Formula, System, Method, Remark, Calculated mean energy of the lowest minority-spin impurity band in the gap above the valence band edge [eV], Calculated bottom of the lowest in-gap impurity band (minority spin) above the VBM [eV], "Calculated EIB,top − E_VBM for the lowest minority-spin in-gap impurity band [eV]", Electron occupation of the lowest spin-down (minority) impurity band in the gap [%], "Cd contribution to the lowest impurity band within the band gap, minority-spin channel [%]", Contribution of the neighbors of Cd to the lowest minority-spin impurity band in the gap [%]
cubic BN (F-43m) with Cd on 3.12% of the B sites (2.7×10²¹ cm⁻³), "periodic array of neutral dopants, at the undoped r2SCAN lattice, no spin-orbit coupling", r2SCAN meta-GGA, not checked against measurements; the valence band edge is ill-defined, 0.32, 0.11, 0.88, 98, 24, 47